First-principles data

Task: estimate the r²SCAN result for ZnSc2Se4 [Fd-3m] (temperature: 300, grain: 50).
Answer: fractional four-phonon contribution to the inverse lifetime of heat-carrying phonons at 300 K from Boltzmann transport theory at the r2SCAN level 8 %, phonon MFP at 50% of cumulative κ$_{L}$ at 300 K from the Boltzmann transport equation with r2SCAN 100.0 nm and r2SCAN lattice thermal conductivity for 50 nm grains normalized to the bulk value at 300 K 42 %